{"formula": "bare Cu(111) substrate", "case": "ordered monolayer of the thiol C6H6S (R-SH → RS* + ½ H2, R = phenyl), 4.55 molecules/nm², 2 per cell", "xc": "r²SCAN+rVV10 on rev-vdW-DF2 geometries", "remark": "not checked against measurements", "work function of the bare surface [eV]": 4.96}
{"formula": "Si in place of one Al atom 2.9 Å below the Al-terminated NiAl(100) surface", "xc": "RPBE on rescaled rev-vdW-DF2 geometries", "remark": "the same calculation in rev-vdW-DF2 missed its lab check on pure metals; the clean slab may be magnetic", "E_sub (Si replacing Al, solid Si and Al as references) [eV]": 0.51}
{"formula": "the reaction star-C4* → CCC* + C* on Al/Sc-terminated Al3Sc(111)", "case": "star-C4: three bare carbon atoms around a fourth", "xc": "rev-vdW-DF2", "remark": "not checked against measurements; an adsorbed atom has sunk below the surface", "reaction energy at infinite separation of the adsorbed species [eV]": -0.46}
{"formula": "Si–Si bond rupture in aqueous medium with OH⁻ as the etching species (silicon represented by the cluster SiH2(OH)–SiH2F)", "case": "explicit solvation by 3 further H2O, 1 mol dm⁻³ etchant, by an associative mechanism", "xc": "LC-ωPBE-D3(BJ)/SMD//B3LYP-D4", "remark": "this method missed its lab check", "Gibbs free energy of the product complex relative to the separated reactants at 25 °C [kJ/mol]": -89.4}
{"formula": "the reaction SiCl3N(CH3)2* → N(CH3)2* + SiCl3* on Si-terminated MnP-type RhSi(011) (axes b < a < c)", "xc": "harmonic transition-state theory on rev-vdW-DF2", "remark": "this method missed its lab check on barriers; further bonds break past the saddle", "log10 kf(200 °C) in s⁻¹": 7.5, "log10 kf(300 °C) in s⁻¹": 8.3, "log10 kf(400 °C) in s⁻¹": 8.9, "log₁₀(k_−1/s⁻¹), reverse step, per site with θ = 1 for each reacting adsorbate, T = 300 °C": 0.1, "log10 of the reactive sticking coefficient at 300 °C": -1.9}
{"formula": "HCl on fluorinated anatase-phase TiO2(101) with terminal and bridging F densities of 5.2 and 5.2 nm⁻²", "case": "0.86 intact molecules per nm²", "xc": "r²SCAN+rVV10", "closest H···F hydrogen-bonding contact, adsorbate Cl-H as donor [Å]": 2.07, "largest-magnitude change in Cl-H bond length on adsorption (signed) [Å]": 0.006}
{"formula": "α-quartz O2Si", "sg": "P3_221", "case": "F–vacancy complex (F_O–Vac_Si), charge 0, spin 1/2, about C1 symmetry, nucleus: O with 1 O at 1.45 Å and 1 Si at 1.69 Å, 2.81 Å from the atom with the most spin", "xc": "PBEsol on HSE06 geometries", "isotropic hyperfine parameter a for ¹⁷O [MHz]": -15.2, "anisotropic ¹⁷O hyperfine coupling constant b (A∥ = a + 2b) [MHz]": -9.04, "CQ(¹⁷O) [MHz]": -18.2, "site spin magnetisation (Voronoi-cell integration) [electrons]": 0.054}
{"formula": "amorphous HfO2 surface bearing 6.7 OH groups per nm²", "case": "reaction MoOF4 → MoOF3* + F*, supercell area of 1.19 nm²", "xc": "rev-vdW-DF2//r²SCAN+rVV10", "remark": "r2SCAN+rVV10 missed its lab check on barriers; a higher saddle may lie on the way; includes a rearrangement of the surface; one patch of a glass that a learned potential made; other bonds change too; the adsorbed molecule has a nearly broken bond", "Ea from the adsorbed state [eV]": 0.90}
{"formula": "diamond-cubic Ge", "sg": "Fd-3m", "case": "B–Sn complex (B_Ge–Sn_Ge), C3v-symmetric defect of charge -1, computed at the measured unit-cell dimensions", "xc": "DFT-PBEsol", "mean B–Ge distance over 3 neighbors of the defect B atom in a 64-site cell with one k-point [Å]": 2.115}
{"formula": "SiI4 on Ni-terminated δ-Ni2Si(100), axes b < a < c", "xc": "rev-vdW-DF2", "remark": "this method missed its lab check on binding energies; some starts fell apart, so it may be short-lived", "adsorption free energy in the harmonic approximation at 200 °C and 10 Pa [eV]": -0.66, "adsorption free energy in the harmonic approximation at 300 °C and 10 Pa [eV]": -0.39, "adsorption free energy in the harmonic approximation at 400 °C and 10 Pa [eV]": -0.13}
{"formula": "NiSi(111)", "sg": "Pnma", "case": "outer planes as cut: Si/Si/Ni/Si at depths of 0.0/0.1/0.2/0.4 Å, axes: 5.2 × 3.4 × 5.6 Å", "xc": "optB88-vdW//rev-vdW-DF2", "remark": "not checked against measurements", "electron work function [eV]": 4.98, "experimental value": "NiSi (Pnma): work function = 4.84 eV"}
{"formula": "F on O's site in amorphous In2O3", "xc": "DD-PBE0", "remark": "a learned potential made the glass; not checked against measurements; some sites trap no further electrons; some of its traps are shallow in r2SCAN, and may ionise in a larger cell", "std. dev. of the charge-state transition level ε(+1/-1) over sites [eV]": 0.42}
{"formula": "atomic H adsorbed on Ir(111) precovered with 5.0 P per nm²", "case": "1.61 nm² cell", "xc": "r²SCAN+rVV10//rev-vdW-DF2", "remark": "the same calculation in rev-vdW-DF2 missed its lab check on clean surfaces; the clean surface's cell may differ in width", "adsorption energy penalty vs. the clean surface (positive = weaker binding) [eV]": 0.12}
{"formula": "the gas-phase dissociative ionization e⁻ + AsH2Ph → AsH2 + Ph⁺ + 2 e⁻", "xc": "B2GP-PLYP-D3(BJ)//ωB97X-D3(BJ)", "remark": "not checked against measurements", "thermodynamic threshold energy at 0 K [eV]": 11.31}
{"formula": "B32 LiZn", "case": "monocrystalline with (111) top facet, current flow in the plane of that facet and normal to [10-1], zero surface specularity", "xc": "r²SCAN + a Boltzmann size-effect model", "remark": "not checked against measurements; its bulk resistivity comes from a calculation that missed its lab check", "electrical resistivity as a 5 nm thin film at 295 K [uOhm cm]": 15.8, "electrical resistivity as a 10 nm thin film at 295 K [uOhm cm]": 11.5, "electrical resistivity as a 20 nm thin film at 295 K [uOhm cm]": 9.28}
{"formula": "an isolated pair of neutral Ir and Pt atoms", "case": "lowest electronic state found, relative to the separate atoms", "xc": "scalar-relativistic CCSD(T)", "remark": "not checked against measurements; lacks spin-orbit coupling, which matters here; less sure, as one determinant describes the pair poorly", "energy relative to the separated atoms at R = 2 Å [eV]": -1.656, "energy relative to the separated atoms at R = 2.2 Å [eV]": -2.986}
{"formula": "surface reaction Al(CH3)2* + CuI* ⟶ Al(CH3)2I* + Cu* on the Al-terminated (001) slab of θ-phase CuAl2", "xc": "rev-vdW-DF2", "Cu-I bond length in the transition state (breaking bond) [Å]": 4.21, "Al-I separation at the saddle point for the nascent bond [Å]": 2.64, "magnitude of the imaginary vibrational wavenumber at the saddle point, slab kept rigid [1/cm]": 15, "net atomic Bader charges summed over the adsorbate in the transition state [e]": -1.25, "ΔE_ZPE‡ for the forward reaction [eV]": 0.00}
{"formula": "gaseous SiClBr2", "case": "name: dibromochlorosilyl radical", "xc": "ωB97M-V//ωB97X-D3(BJ)", "remark": "not checked against measurements", "vertical IP [eV]": 8.75, "vertical electron affinity EA_v [eV]": 2.15, "EA_ad [eV]": 3.15, "anion VDE [eV]": 3.86}
{"formula": "gaseous YHEt", "case": "name: ethylhydridoyttrium", "xc": "ωB97M-V//ωB97X-D3(BJ)", "remark": "not checked against measurements", "adiabatic ionisation energy to the rearranged cation [eV]": 5.46}
{"formula": "cleavage of the SiH–vinyl bond upon electron attachment to the isolated molecule to give SiH and the C2H3⁻ anion", "xc": "ωB97M-V//ωB97X-D3(BJ)", "remark": "not checked against measurements", "thermodynamic threshold energy at 0 K [eV]": 2.96}
{"formula": "interstitial H in loosely packed, low-density amorphous InGaZnO4 (5.53 g/cm³)", "case": "model 1 (168 atoms/cell)", "xc": "DD-PBE0", "remark": "a learned potential made the glass; the activation energy is too high, to judge by measurements", "percolation threshold energy for long-range hopping above the most stable site, charge state +1 [eV]": 1.23}
{"formula": "adsorbed HN(CH3)2 on Ru(0001)", "xc": "optB88-vdW//rev-vdW-DF2", "remark": "the same calculation in rev-vdW-DF2 missed its lab check", "adsorbate binding energy (negative = attractive) [eV]": -1.44, "energy of formation from CH4(g), NH3(g) and H2(g) [eV]": 0.44}
{"formula": "GaNTi2 MAX phase", "case": "structure optimized with r2SCAN", "xc": "LAK", "vF (Fermi-surface average) [×10⁵ m/s]": 4.61}
{"formula": "atomic chlorine overlayer on the silicon-terminated (210) face of HfSi (unit cell with b < c < a)", "case": "A = 1.07 nm²", "xc": "r²SCAN+rVV10//rev-vdW-DF2", "remark": "not checked against measurements; at best metastable in rev-vdW-DF2", "E_form per adsorbate (mean, 11.2 nm⁻², Cl2(g) reference) [eV]": -1.93, "E_form per adsorbate (mean, 12.2 nm⁻², Cl2(g) reference) [eV]": -1.80}